The band of the rock of GeH3 bonded to Si (mixed with the motion of the slab's own bonds; 2 modes per cell) at the reacting site after the step GeH4(g) → GeH3* + H* (at two bonded surface atoms (bare Si and bare Si)) on Si(110) with adsorbed H covering the rest of the surface (cell area 1.3 nm²) was studied in r2SCAN+rVV10 (remark: not checked against measurements; this method's intensities are noisy on Si and Ge, and weak ones by twofold or more; the product may have lower forms), where its IIR per cell (E ⊥ surface) equals 1.5 km/mol.

Within r2SCAN+rVV10, the band of the Si-F stretch of F bonded to Si (the higher in wavenumber of 2 such; one mode per cell) on α-quartz SiO2(0001) with 9.7 F per nm² (cell area 1.4 nm²) (remark: not checked against measurements) is found to have an IIR per cell (E ⊥ surface) of 490 km/mol.

Within GGA-PBEsol, the band of the C-H stretch of CH3 bonded to N (the 2nd highest in wavenumber of 3 such; one mode per cell) at the reacting site after the step N-H* + HfCp(NMe2)3 → N-Hf(C5H5)(NMe2)2* + HNMe2 on β-phase Si3N4 (0001) surface with areal densities of 6.0 NH2/nm² and 6.0 NH/nm² (cell area 1.5 nm²) (remark: not checked against measurements; the product may have lower forms) is found to have an IIR per cell (E ⊥ surface) of 0.9 km/mol.